- Cu4InNi2Sn (space group Imma): HISS (remark: doubtful: it includes the strain energy of another functional's geometry) ΔE_mix vs. P4/nmm Cu2NiSn and P4/nmm Cu2NiIn -7.890 meV atom⁻¹